Simulation summary

With r2SCAN, we obtain for Mg2Pt3Al2 (R-3m) a bulk modulus B of 132 GPa.